DFT results

Formula & Symmetry & System & Method & Remark & Formation enthalpy [eV] \\
\hline
trigonal ordered ZnSe₀.₁₂₅Te₀.₈₇₅ & #156 & neutral H in an interstitial position (Hᵢ), pure-element reservoirs, 48-atom supercell & r2SCAN+D3(BJ)-ATM & doubtful: it includes the strain energy of another functional's geometry & 2.04 \\
La4SbN2 & P21/m & neutral La vacancy (16-fold site), 28-atom cell, from the pure elements & PET-OMAD-S (machine-learned potential) & - & 1.50 \\